Computed values

Crystal	Symmetry	Theory	Remark	Result
ordered Hf0.5Ti1.5SnC3	P3m1	GGA-PBEsol	doubtful	hole mass (harmonic mean over directions) 0.667 m_e
potassium sodium selenide KNaSe	P4/nmm	r²SCAN+D4	doubtful	hole mass (harmonic mean over directions) 1.404 m_e
CdIn2SiO6	R3	r2SCAN meta-GGA	doubtful	hole mass (harmonic mean over directions) 1.577 m_e
Sr3SSe2	Immm	PBEsol+D3(BJ)	-	hole mass (harmonic mean over directions) 0.410 m_e; shear modulus (Hill average) 33.60 GPa; Young's modulus (Hill average) 83.29 GPa; Poisson's ratio (Hill average) 0.239; longitudinal speed of sound in a polycrystal 4.664 km/s
calcium phosphide CaP4	P21/c	GGA-PBEsol	doubtful: the gap is so narrow that the bands may be inverted	hole mass (harmonic mean over directions) 0.534 m_e
cesium actinium sulfide CsAcS2	P63/mmc	GGA-PBEsol	doubtful	hole mass (harmonic mean over directions) 1.231 m_e
potassium sodium indium iodide K2NaInI4	P2/m	AM05	-	hole mass (harmonic mean over directions) 1.180 m_e
scandium bismuth sulfide ScBiS3	R3c	mTASK	-	hole mass (harmonic mean over directions) 1.100 m_e
lanthanum aluminum chloride LaAlCl6	Fm-3m	AM05	doubtful	hole mass (harmonic mean over directions) 1.855 m_e
Li3Tl2Br5	C2/m	HSEsol	-	hole mass (harmonic mean over directions) 0.599 m_e
yttrium lutetium niobium oxide YLuNb2O8	Cm	r²SCAN+D3(BJ)-ATM	doubtful	hole mass (harmonic mean over directions) 9.273 m_e
calcium tin sulfide CaSn2S3	I4/mmm	GLLB-SC	-	hole mass (harmonic mean over directions) 0.108 m_e
Ag2B2STe2Se	C2	r2SCAN meta-GGA	-	hole mass (harmonic mean over directions) 0.441 m_e
B7N4P3	I-4m2	SCAN+rVV10	-	hole mass (harmonic mean over directions) 0.351 m_e
AlB2N2P	I-4m2	r2SCAN meta-GGA	-	hole mass (harmonic mean over directions) 0.393 m_e
ordered Ca0.5Sr0.5Se0.5Te0.5	R3m	GGA-PBEsol	-	hole mass (harmonic mean over directions) 0.361 m_e